When CaPt3Si2 (space group No. 12) is calculated with r2SCAN meta-GGA, the states at the Fermi level is 0.28 per eV per atom.

When C5H10N7NaO2 (space group No. 2) is calculated with r2SCAN+rVV10 shifted to the HSE06 gap, the refractive index at long wavelengths is 1.64, the electronic permittivity is 2.69, the refractive index at 589 nm is 1.66, the birefringence at long wavelengths is 0.160, the birefringence at 589 nm is 0.170 and the Abbe number is 46.

We ran r2SCAN meta-GGA on YScP (space group No. 139) and found that its formation energy is -1.2 eV per atom.

We ran r2SCAN meta-GGA on Ta2MnPt9 (space group No. 123) and found that its nearest neighbours (Ta–Pt) is 2.70 Å, its nearest neighbours (Pt–Pt) is 2.78 Å and its nearest neighbours (Mn–Pt) is 2.80 Å.

When Sc2NiGe (space group No. 11) is calculated with r2SCAN meta-GGA, the mean interband ε2 from 800 to 2500 nm is 33.

When Rb4Na2BiSb (space group No. 187) is calculated with HSE06 hybrid DFT, the calculated band gap is 0.6 eV.

When ordered WTe0.5Se1.5 (space group No. 156) is calculated with r2SCAN+rVV10 shifted to the HSE06 gap, the refractive index at 589 nm (across c) is 4.96 and the refractive index at 589 nm (along c) is 3.44.

When NaTlSnF6 (space group P312) is calculated with r2SCAN meta-GGA, the field gradient Vzz (Na) is 0.57 ×10²¹ V/m², the field gradient's asymmetry (Na) is 0.00, the quadrupole coupling size (Na) is 1.43 MHz, the highest NQR line (Na) is 0.715 MHz, the field gradient Vzz (Tl) is -2.77 ×10²¹ V/m² and the field gradient's asymmetry (Tl) is 0.00.

We ran r2SCAN meta-GGA on Fe5Co3 (space group No. 10) and found that its magnetic moment is 2.4 μB per atom.

We ran r2SCAN shifted to the HSE06 gap on LaCuZr2N4 (space group No. 63) and found that its calculated onset above band gap is 0.07 eV, its onset of direct absorption at 10 per μm is 1.74 eV, its direct absorption at 589 nm is 7.9 per μm and its efficiency of an ideal solar cell 0.5 μm thick by direct absorption is 26.7 %.

When La2Mg3Ag2 (space group No. 12) is calculated with r2SCAN meta-GGA, the width of hyperbolic range is 0.00 eV and the mean interband ε2 from 800 to 2500 nm is 43.

In experiments on BaMnO3 (β, hexagonal, P63/mmc), the density is 6.11 g/cm³ (X-ray density). When 8H-BaMnO3 (space group P63/mmc) is calculated with r2SCAN+U, the shear modulus is 57.1 GPa, the Young's modulus is 147 GPa, the Poisson ratio is 0.28, the density is 6.07 g/cm³, the hydrostatic bulk modulus is 112 GPa and the universal anisotropy index is 1.0.

When KRhNpSe3 (space group No. 11) is calculated with r2SCAN+rVV10, the states at the Fermi level is 0.34 per eV per atom.

We ran r2SCAN shifted to the HSE06 gap + spin-orbit coupling on Ba2CaBi2 (space group No. 72) and found that its calculated onset above band gap is 0.11 eV, its onset of direct absorption at 10 per μm is 1.77 eV, its direct absorption at 589 nm is 27 per μm and its efficiency of an ideal solar cell 0.5 μm thick by direct absorption is 23.7 %.

When Ta3Co5B2 (space group No. 127) is calculated with r2SCAN meta-GGA, the states at the Fermi level per eV per atom of its element (Ta 5d) is 0.35, the states at the Fermi level per eV per atom of its element (Co 3d) is 0.21 and the states at the Fermi level per eV per atom of its element (B 2p) is 0.13.

We ran r2SCAN meta-GGA on TiNb2Ge6 (space group No. 21) and found that its quadrupole coupling size (Nb) is 12.3 MHz and its highest NQR line (Nb) is 1.89 MHz.

When Sr3Au4Zn2 (space group No. 12) is calculated with r2SCAN meta-GGA, the unscreened plasma energy of free electrons is 4.30 eV, the least unscreened plasma energy over polarisations is 3.39 eV, the lowest plasmon is 7.27 eV, the plasmonic quality −ε1/ε2 at 633 nm is 0.46, the sunlight absorbed by an opaque piece is 37 % and the daylight through a 10 nm film is 37 %.

We ran r2SCAN meta-GGA on AgCu2SiF8 (space group No. 2) and found that its elastic constant (C45) is 2.4 GPa, its elastic constant (C46) is -4.5 GPa and its elastic constant (C56) is -2.9 GPa.

When AcIBr2 (space group No. 63) is calculated with r2SCAN+rVV10, the hole mass (along c) is 0.62 m_e, the hole mass (along a) is 1.7 m_e and the hole mass (along b) is 4.2 m_e.

When rhombohedral potassium metaniobate is calculated with r2SCAN meta-GGA, the distance to the next valence band is 0.02 eV.

When InSn2Se4 (space group No. 122) is calculated with HSE06 hybrid DFT, the calculated band gap is 0.0 eV.

When ordered Ba0.5Sr0.5SeO3 (space group No. 148) is calculated with r2SCAN meta-GGA, the elastic constant (C11) is 97.8 GPa, the elastic constant (C12) is 46.3 GPa, the elastic constant (C13) is 39.8 GPa, the elastic constant (C33) is 43.6 GPa, the elastic constant (C44) is 21.2 GPa and the elastic constant (C14) is 4.7 GPa.

When FeH2Cl2 (space group No. 66) is calculated with r2SCAN+U+rVV10, the electron mass (along b) is 17 m_e.

We ran r2SCAN meta-GGA on SrLa2SnN4 (space group No. 63) and found that its gap slope with pressure is 3.3 meV/GPa, its calculated gap slope with log volume is -0.33 eV, its calculated least direct gap slope with log volume is -3.02 eV and its hydrostatic bulk modulus is 102 GPa.